Computed values

[HSE06 on r2SCAN geometries] InGaZnO4 quenched into the amorphous state at 270 K ps⁻¹, In atom (neighbours O at 2.07, 2.07, 2.07, 2.18 and 2.25 Å; nearest metal Ga at 2.96 Å; 6.23 Å from the defect) at an O vacancy holding one H (charge 0; as H on metal; the missing O was bonded to 2 In and 2 Zn; nearest metals Zn at 1.7 Å, Zn at 1.7 Å, In at 2.7 Å, Ga at 3.0 Å and In at 3.2 Å) (remark: a learned potential made the glass; the structure isn't a minimum in HSE06; it may ionize in a larger cell; this form is never the stable one in HSE06): net s spin on the atom (in its PAW sphere) = 0.003 electrons, net p spin on the atom (in its PAW sphere) = 0.001 electrons, net d spin on the atom (in its PAW sphere) = 0.001 electrons
[r²SCAN] a-InGaZnO (In:Ga:Zn = 2:3:1), O atom (neighbours Ga at 1.86 Å (which has 4 O), Ga at 1.88 Å (3 O), In at 2.27 Å (6 O); 3.26 Å from the defect) at an O vacancy (charge +1; the missing O was bonded to 2 Ga and 1 Zn; nearest metals Ga at 1.8 Å, Zn at 2.1 Å, Ga at 2.2 Å, Zn at 2.8 Å and Ga at 3.2 Å) (remark: a learned potential made the glass; it may ionize in a larger cell; this form is never the stable one in HSE06): net s spin on the atom (in its PAW sphere) = 0.007 electrons, net p spin on the atom (in its PAW sphere) = 0.046 electrons
[HSE06 on r2SCAN geometries] amorphous gallium zinc oxide with an atomic Ga:Zn ratio of 5:1, Ga atom (neighbours O at 1.81, 1.86 and 1.87 Å; H at 1.65 Å; nearest metal Ga at 2.72 Å; 1.65 Å from the defect) at an O vacancy holding one H (charge 0; as H on metal; the missing O was bonded to 2 Ga and 1 Zn; nearest metals Ga at 1.8 Å, Zn at 2.0 Å, Ga at 2.2 Å, Ga at 2.6 Å and Ga at 2.8 Å) (remark: a learned potential made the glass; this form is never the stable one in HSE06): net s spin on the atom (in its PAW sphere) = 0.004 electrons, net p spin on the atom (in its PAW sphere) = 0.018 electrons, net d spin on the atom (in its PAW sphere) = 0.004 electrons
[HSE06 on r2SCAN geometries] amorphous indium zinc oxide with an atomic In:Zn ratio of 1:3, In atom (neighbours O at 2.04, 2.04, 2.11 and 2.22 Å; nearest metal Zn at 2.96 Å; 2.32 Å from the defect) at an O vacancy (charge +1; the missing O was bonded to 2 In and 1 Zn; nearest metals Zn at 1.8 Å, In at 2.2 Å, In at 2.3 Å, Zn at 3.2 Å and Zn at 3.3 Å) (remark: a learned potential made the glass; it may ionize in a larger cell; this form is never the stable one in HSE06): net s spin on the atom (in its PAW sphere) = 0.006 electrons, net p spin on the atom (in its PAW sphere) = 0.006 electrons, net d spin on the atom (in its PAW sphere) = 0.004 electrons
[HSE06 on r2SCAN geometries] a-InGaZnO (In:Ga:Zn = 1:2:1), Ga atom (neighbours O at 1.85, 1.86 and 1.92 Å; nearest metal Zn at 2.85 Å; 1.82 Å from the defect) with the most spin in its sphere at an O vacancy (charge +1; the missing O was bonded to 2 Ga and 1 Zn; nearest metals Zn at 1.8 Å, Ga at 1.8 Å, Ga at 2.9 Å, Ga at 3.2 Å and Ga at 3.2 Å) (remark: a learned potential made the glass; this form is never the stable one in HSE06): net s spin on the atom (in its PAW sphere) = 0.119 electrons, net p spin on the atom (in its PAW sphere) = 0.126 electrons, net d spin on the atom (in its PAW sphere) = 0.008 electrons
[LAK on r2SCAN geometries] amorphous In-Ga oxide (In:Ga = 1:5), Ga atom (neighbours O at 1.80, 1.85 and 1.87 Å; nearest metal Ga at 2.90 Å; 1.66 Å from the defect) at an O vacancy (charge +1; the missing O was bonded to 3 Ga; nearest metals Ga at 1.7 Å, Ga at 1.9 Å, Ga at 2.2 Å, Ga at 3.4 Å and Ga at 3.5 Å) (remark: a learned potential made the glass; this form is never the stable one in HSE06): net s spin on the atom (in its PAW sphere) = 0.049 electrons, net p spin on the atom (in its PAW sphere) = 0.069 electrons, net d spin on the atom (in its PAW sphere) = 0.014 electrons
[HSE06 on r2SCAN geometries] amorphous indium zinc oxide with an atomic In:Zn ratio of 1:2, In atom (neighbours O at 2.09, 2.14, 2.21, 2.22, 2.23 and 2.33 Å; nearest metal Zn at 3.05 Å; 3.71 Å from the defect) at interstitial H (charge 0; as H on metal; nearest metals Zn at 1.7 Å, In at 2.2 Å, Zn at 2.3 Å, Zn at 2.7 Å and In at 3.2 Å) (remark: a learned potential made the glass; the structure isn't a minimum in HSE06; this form is never the stable one in HSE06): net s spin on the atom (in its PAW sphere) = -0.001 electrons, net p spin on the atom (in its PAW sphere) = -0.001 electrons, net d spin on the atom (in its PAW sphere) = 0.000 electrons
[HSE06 on r2SCAN geometries] a-InGaZnO (In:Ga:Zn = 1:3:2), O atom (neighbours Ga at 1.83 Å (which has 4 O), Zn at 1.98 Å (4 O), Zn at 2.15 Å (4 O); 2.41 Å from the defect) at interstitial H (charge 0; as H on metal; nearest metals Zn at 1.7 Å, Zn at 1.9 Å, Zn at 2.7 Å, In at 2.8 Å and Zn at 2.8 Å) (remark: a learned potential made the glass; this form is never the stable one in HSE06): net s spin on the atom (in its PAW sphere) = 0.006 electrons, net p spin on the atom (in its PAW sphere) = 0.096 electrons
[HSE06 on r2SCAN geometries] amorphous Ga2O3, O atom (neighbours Ga at 1.90 Å (which has 4 O), Ga at 1.91 Å (4 O), Ga at 2.00 Å (5 O); 2.62 Å from the defect) at an O vacancy (charge +1; the missing O was bonded to 3 Ga; nearest metals Ga at 1.8 Å, Ga at 1.8 Å, Ga at 1.9 Å, Ga at 3.4 Å and Ga at 3.5 Å) (remark: a learned potential made the glass; this form is never the stable one in HSE06): net s spin on the atom (in its PAW sphere) = 0.008 electrons, net p spin on the atom (in its PAW sphere) = 0.062 electrons
[HSE06 on r2SCAN geometries] amorphous gallium zinc oxide with an atomic Ga:Zn ratio of 1:2, Ga atom (neighbours O at 1.80, 1.84 and 1.87 Å; nearest metal Zn at 2.89 Å; 1.73 Å from the defect) with the most spin in its sphere at an O vacancy (charge +1; the missing O was bonded to 2 Ga and 1 Zn; nearest metals Ga at 1.7 Å, Zn at 1.9 Å, Zn at 2.5 Å, Ga at 3.2 Å and Zn at 3.6 Å) (remark: a learned potential made the glass; this form is never the stable one in HSE06): net s spin on the atom (in its PAW sphere) = 0.076 electrons, net p spin on the atom (in its PAW sphere) = 0.100 electrons, net d spin on the atom (in its PAW sphere) = 0.011 electrons
[HSE06 on r2SCAN geometries] amorphous In2O3, In atom (neighbours O at 2.04, 2.14, 2.15 and 2.16 Å; nearest metal In at 3.21 Å; 2.18 Å from the defect) at an O vacancy (charge +1; the missing O was bonded to 4 In; nearest metals In at 2.0 Å, In at 2.2 Å, In at 2.3 Å, In at 2.7 Å and In at 3.4 Å) (remark: a learned potential made the glass; it may ionize in a larger cell; this form is never the stable one in HSE06): net s spin on the atom (in its PAW sphere) = 0.033 electrons, net p spin on the atom (in its PAW sphere) = 0.025 electrons, net d spin on the atom (in its PAW sphere) = 0.008 electrons
[LAK on r2SCAN geometries] a-InGaZnO (In:Ga:Zn = 1:1:2), In atom (neighbours O at 2.13, 2.22, 2.24, 2.42 and 2.43 Å; H at 1.88 Å; nearest metal Zn at 3.10 Å; 1.88 Å from the defect) at an O vacancy holding one H (charge 0; as H on metal; the missing O was bonded to 2 In and 2 Zn; nearest metals In at 1.9 Å, Zn at 2.0 Å, Zn at 2.2 Å, In at 2.7 Å and Zn at 3.5 Å) (remark: a learned potential made the glass; this form is never the stable one in HSE06): net s spin on the atom (in its PAW sphere) = 0.008 electrons, net p spin on the atom (in its PAW sphere) = 0.007 electrons, net d spin on the atom (in its PAW sphere) = 0.002 electrons
[r²SCAN] a-InGaZnO (In:Ga:Zn = 1:3:6), O atom (neighbours Zn at 1.88 Å (which has 3 O), Zn at 1.96 Å (4 O), Zn at 2.03 Å (4 O), Zn at 2.08 Å (4 O); 2.53 Å from the defect) with the most spin in its sphere at interstitial H (charge 0; as H on metal; nearest metals Zn at 1.7 Å, Zn at 1.7 Å, Zn at 2.8 Å, Zn at 3.0 Å and Zn at 3.1 Å) (remark: a learned potential made the glass; the structure isn't a minimum in HSE06; this form is never the stable one in HSE06): net s spin on the atom (in its PAW sphere) = 0.004 electrons, net p spin on the atom (in its PAW sphere) = 0.229 electrons
[LAK on r2SCAN geometries] amorphous Ga-Zn oxide (Ga:Zn = 1:1), Ga atom (neighbours O at 1.84, 1.85, 1.89 and 1.89 Å; nearest metal Zn at 2.76 Å; 3.62 Å from the defect) at interstitial H (charge 0; as H on metal; nearest metals Zn at 1.8 Å, Zn at 1.9 Å, Zn at 3.0 Å, Ga at 3.2 Å and Zn at 3.3 Å) (remark: a learned potential made the glass; the structure isn't a minimum in HSE06; this form is never the stable one in HSE06): net s spin on the atom (in its PAW sphere) = -0.001 electrons, net p spin on the atom (in its PAW sphere) = -0.002 electrons, net d spin on the atom (in its PAW sphere) = 0.002 electrons
[LAK on r2SCAN geometries] amorphous gallium zinc oxide with an atomic Ga:Zn ratio of 2:1, Ga atom (neighbours O at 1.85, 1.88, 1.91 and 1.97 Å; nearest metal Ga at 3.08 Å; 3.93 Å from the defect) at an O vacancy (charge +1; the missing O was bonded to 3 Ga; nearest metals Ga at 1.6 Å, Ga at 1.8 Å, Ga at 1.9 Å, Ga at 3.3 Å and Zn at 3.5 Å) (remark: a learned potential made the glass; it may ionize in a larger cell; this form is never the stable one in HSE06): net s spin on the atom (in its PAW sphere) = 0.011 electrons, net p spin on the atom (in its PAW sphere) = 0.006 electrons, net d spin on the atom (in its PAW sphere) = 0.000 electrons
[r²SCAN] a-InGaZnO (In:Ga:Zn = 4:2:3), O atom (neighbours Zn at 1.87 Å (which has 3 O), In at 2.08 Å (4 O), In at 2.17 Å (6 O); 2.66 Å from the defect) at an O vacancy (charge +1; the missing O was bonded to 2 In and 2 Zn; nearest metals In at 1.9 Å, Zn at 2.2 Å, In at 2.3 Å, Zn at 2.6 Å and In at 3.4 Å) (remark: a learned potential made the glass; this form is never the stable one in HSE06): net s spin on the atom (in its PAW sphere) = 0.005 electrons, net p spin on the atom (in its PAW sphere) = 0.058 electrons
[HSE06 on r2SCAN geometries] amorphous gallium zinc oxide with an atomic Ga:Zn ratio of 1:5, Zn atom (neighbours O at 1.83, 1.90 and 2.03 Å; H at 1.68 Å; nearest metal Zn at 2.71 Å; 1.68 Å from the defect) at interstitial H (charge 0; as H on metal; nearest metals Zn at 1.7 Å, Zn at 1.8 Å, Zn at 3.0 Å, Zn at 3.1 Å and Zn at 3.3 Å) (remark: a learned potential made the glass; this form is never the stable one in HSE06): net s spin on the atom (in its PAW sphere) = -0.019 electrons, net p spin on the atom (in its PAW sphere) = 0.016 electrons, net d spin on the atom (in its PAW sphere) = 0.091 electrons
[r²SCAN] a-InGaZnO (In:Ga:Zn = 3:1:1), O atom (neighbours Zn at 1.95 Å (which has 4 O), In at 2.14 Å (5 O), In at 2.17 Å (5 O), In at 2.33 Å (6 O); 2.84 Å from the defect) at an O vacancy (charge +1; the missing O was bonded to 3 In and 1 Zn; nearest metals In at 2.1 Å, In at 2.3 Å, Zn at 2.6 Å, In at 2.7 Å and Zn at 2.9 Å) (remark: a learned potential made the glass; it may ionize in a larger cell; this form is never the stable one in HSE06): net s spin on the atom (in its PAW sphere) = 0.011 electrons, net p spin on the atom (in its PAW sphere) = 0.038 electrons
[LAK on r2SCAN geometries] a-InGaZnO (In:Ga:Zn = 2:1:2), In atom (neighbours O at 2.08, 2.13, 2.14, 2.14 and 2.16 Å; nearest metal Ga at 3.12 Å; 4.3 Å from the defect) at an O vacancy (charge +1; the missing O was bonded to 1 In and 2 Ga; nearest metals Ga at 1.6 Å, Ga at 2.0 Å, In at 2.5 Å, Zn at 3.4 Å and Zn at 3.5 Å) (remark: a learned potential made the glass; the structure isn't a minimum in HSE06; it may ionize in a larger cell; this form is never the stable one in HSE06): net s spin on the atom (in its PAW sphere) = 0.002 electrons, net p spin on the atom (in its PAW sphere) = 0.001 electrons, net d spin on the atom (in its PAW sphere) = 0.000 electrons
[HSE06 on r2SCAN geometries] a-InGaZnO (In:Ga:Zn = 5:1:6), O atom (neighbours Zn at 1.97 Å (which has 4 O), In at 2.08 Å (6 O), In at 2.08 Å (5 O); 2.38 Å from the defect) at interstitial H (charge 0; as H on metal; nearest metals Zn at 1.7 Å, Zn at 1.7 Å, In at 3.0 Å, Ga at 3.3 Å and Zn at 3.7 Å) (remark: a learned potential made the glass; the structure isn't a minimum in HSE06; this form is never the stable one in HSE06): net s spin on the atom (in its PAW sphere) = 0.006 electrons, net p spin on the atom (in its PAW sphere) = 0.120 electrons
[LAK on r2SCAN geometries] a-InGaZnO (In:Ga:Zn = 2:1:3), In atom (neighbours O at 2.12, 2.12, 2.25, 2.27, 2.30 and 2.31 Å; nearest metal Zn at 3.10 Å; 5.13 Å from the defect) at an O vacancy (charge +1; the missing O was bonded to 1 In, 1 Ga and 1 Zn; nearest metals Ga at 2.0 Å, Zn at 2.2 Å, In at 2.3 Å, In at 2.9 Å and Zn at 3.2 Å) (remark: a learned potential made the glass; this form is never the stable one in HSE06): net s spin on the atom (in its PAW sphere) = 0.004 electrons, net p spin on the atom (in its PAW sphere) = 0.001 electrons, net d spin on the atom (in its PAW sphere) = 0.001 electrons